formula; case; theory; remark; electric quadrupole coupling constant C_Q of the O-17 nucleus [MHz]
low-density a-InGaZnO₄ (ρ = 4.75 g/cm³); O atom (bonded to 2 In and 1 Ga at 1.85 to 2.17 Å), sample 8, generated by quenching, no defect introduced; r²SCAN with semicore states; "such values missed their lab check; a learned potential made the glass"; 5.72